Computed values

Calculations on the Zn₃Hg₂S₄Se(010) surface (space group Imm2, no. 44) (film 5.9 angstroms in thickness) with DFT-PBEsol yield an ionization energy of 5.36 eV.
With DFT-r2SCAN, we obtain for the (11-20) surface of BaAgAs (space group P63/mmc) (11.4 Å film) an ionization energy of 3.55 eV.
Calculations on the AlGaIn₂P₄(010) surface (space group Cm, no. 8) (film 6.0 angstroms in thickness) with DFT-PBE yield an ionization energy of 5.47 eV.
Calculations on the (010) surface of Sn2Si3C2Ge3 (space group Cm) (3.8 Å film) with DFT-PBE yield an ionization energy of 4.77 eV.